DFT results

Crystal & Symmetry & Case & Functional & Remark & Result \\
\hline
gas-phase EI fragmentation RhCl2(OH) + e⁻ → [RhCl(OH)]⁺ + Cl + 2e⁻ & - & - & r2SCAN-D4//ωB97X-D3(BJ) & not checked against measurements; a ground state's spin is unsure & thermochemical threshold E$_{th}$(0 K) 12.08 eV \\
interface of fcc Rh and C2/m CuAl with Rh(111) ∥ CuAl(010) & - & stack order bottom → top, 11:1 coincidence-lattice match, strained by at most 2.4%, twist angle 5° between consecutive crystals' close-packed rows & RPBE & the same calculation in r2SCAN missed its lab check; an idealized interface; a lower structure may exist & W$_{adh}$, CuAl on Rh 3.47 J/m² \\
bare TiN(100) & - & reaction Ru(EtCp)2 → C14H17Ru* + H* (by C-H scission, on the surface's metal atoms; Ru(EtCp)2 = bis(ethylcyclopentadienyl)ruthenium) at a full inhibitor layer of trimethoxy(propyl)silane (bound by Si(nPr)(OMe)3 → SiC5H13O2* + CH3O*; 1.7 per nm²), 1.78 nm² cell & optB88-vdW//r2SCAN+rVV10 & not checked against measurements; from a constrained structure, not a true saddle; its electronic state is in doubt; other bonds change too & ΔE‡ (from the adsorbed state) 2.32 eV \\
aqueous-phase Si–Si bond scission in the Si(SiH$_3$)F$_2$-SiH$_3$ cluster model of Si through acid hydrolysis by H$_3$O⁺ & - & 3 additional explicit water molecules, 1 M etchant, direct pathway without adduct formation & ωB97M-V/SMD//B3LYP-D4 & this method missed its lab check; probably too high, as the hydronium must stay beside the bond & ΔE$_{elec}$ of the reactant complex vs. separated reactants -26.1 kJ mol⁻¹; electronic energy of the transition state relative to the separated reactants (Si-O forms, Si-Si breaks and H transfer) 95.1 kJ/mol; electronic energy ΔE of the product complex referenced to the free reactants -130.5 kJ mol⁻¹ \\
4H-SiC & P6_3mc & C-site Er, 4H polytype, quasi-cubic (k) C site, charge +2, 1 unpaired electron, Er relaxed off the site, no free-carrier scattering, 1e20 defects/cm³ & r2SCAN + T-matrix and Boltzmann transport & this method missed its lab check on dopants that give free carriers; the defect's scattering is probably a little low; leaves out scattering by the defect's spin or reorientation & mean phonon-defect scattering rate at 2 THz (force-constant perturbation only) 0.57 ns⁻¹; mean phonon-defect scattering rate at 3 THz (force-constant perturbation only) 3.5 ns⁻¹; mean phonon-defect scattering rate at 4 THz (force-constant perturbation only) 17 ns⁻¹; mean phonon-defect scattering rate at 6 THz (force-constant perturbation only) 220 ns⁻¹; mean phonon-defect scattering rate at 8 THz (force-constant perturbation only) 220 ns⁻¹; mean phonon-defect scattering rate at 12 THz (force-constant perturbation only) 240 ns⁻¹ \\
reaction Mo(PhEt)2(g) + 22 CH3CH(CH3)OH(g) → Mo(s) + 22 CH3C(CH3)O(g) + 16 CH4(g) & - & PhEt: ethylbenzene & RPBE//rev-vdW-DF2 & this method missed its lab check, putting depositions too far uphill & reaction energy without zero-point or thermal corrections -5.85 eV; reaction free energy ΔG(T = 200 °C, p$_i$ = 1 bar for each gas) -20.45 eV; reaction free energy ΔG(T = 300 °C, p$_i$ = 1 bar for each gas) -23.04 eV; reaction free energy ΔG(T = 400 °C, p$_i$ = 1 bar for each gas) -25.61 eV \\
interstitial hydrogen near the interface between amorphous Al$_2$O$_3$ and the underlying amorphous InGaZn$_4$O$_7$ & - & on the a-InGaZn$_4$O$_7$ side, 2.1 Å from interface 2, bonds to O: 1 at charge +1, 1 at charge -1 & TASK & one site in one model; one charge is only metastable; the glass itself may hold the carrier; includes a wider rearrangement of the stack; the H stays a proton, with its electrons on the stack's own atoms; not converged with the cell's size; its depth differs with its charge; the same calculation in HSE06 missed its lab check & E$_t$ − E$_v$ (+1/-1), a-InGaZn$_4$O$_7$ 2.28 eV \\
gas-phase reaction Zr(NMe2) → Zr + NMe2 & - & - & PBE0-D3(BJ) & a ground state's spin is unsure & R(Zr-N_LG) in the reactant, LG = leaving group 1.971 Å; overall Wiberg-Mayer bond order between the leaving ligand and the rest of the complex 1.24; k$_{rel}$ (relaxed force constant) of the bond undergoing dissociation 341 N/m; q$_{Bader}$(LG), reactant (LG = leaving group) -0.53 e; electronic dissociation energy to frozen fragments 351 kJ mol⁻¹ \\
copper & No. 225 & under uniaxial tension along [111], all other stress components relaxed & r2SCAN meta-GGA & not checked against measurements; in r2SCAN an instability sets in before the peak & nominal tensile strain at the stress maximum 22.5 % \\
gas-phase reaction SnCl3(OEt) → SnCl2(OEt) + Cl & - & - & a collision-limit estimate on PBE0-D3(BJ) & not checked against measurements & maximum possible log10 k∞ at 200 °C, k∞ in s⁻¹ -20.8; maximum possible log10 k∞ at 300 °C, k∞ in s⁻¹ -14.2; maximum possible log10 k∞ at 400 °C, k∞ in s⁻¹ -9.5 \\
a-InGaZnO$_4$ at a low density of 5.24 g/cm³ & - & In atom (neighbours O at 2.05, 2.05, 2.10 and 2.10 Å; nearest metal Zn at 3.24 Å; 3.48 Å from the defect) at interstitial H (charge 0; as H on metal; nearest metals In at 2.3 Å, Ga at 3.1 Å, In at 3.1 Å, Zn at 3.2 Å and In at 3.2 Å) & LAK on r2SCAN geometries & a learned potential made the glass; the isotropic part lacks core polarization; this form is never the stable one in HSE06 & isotropic part of the ¹¹⁵In hyperfine tensor -29.7 MHz; principal hyperfine parameter A$_{ii}$ of ¹¹⁵In (smallest in magnitude) -28.8 MHz; middle eigenvalue of the In-115 hyperfine matrix (ordered by magnitude) -29.4 MHz; principal ¹¹⁵In hyperfine coupling constant of greatest magnitude -30.8 MHz \\
capacitor stack at 0 V (film: wurtzite ZnO (0001), both electrodes: Ru (0001)) & - & 8 cation planes thick, hcp Ru strained to fit the film, abrupt single-domain model & LDA on r2SCAN+rVV10 geometries & not checked against measurements; carriers spilled into the film in r2SCAN+rVV10, so barriers and fields reflect a pinned band edge, not the interface & out-of-plane electric field E$_z$ inside the film (negative if antiparallel to P) 4.9 MV/cm \\